Calculated properties

When Ag on Hf's site in monoclinic HfO2 [P21/c] (net spin 0 μB at charge +1 and 1 μB at charge 0) is calculated with DFT-HSE06 (remark: one charge is never the lowest (negative U); the host also self-traps holes; such energies were too low in their lab check), the vertical excitation energy from the VBM to the defect level, initial charge state +1 is 3.04 eV.